Computed values

r2SCAN gives SnRb3F7 [Cm] a mean Bader basin volume (Rb) of 26.5 Å³, a mean Bader basin volume (Sn) of 9.1 Å³ and a mean Bader basin volume (F) of 16.3 Å³.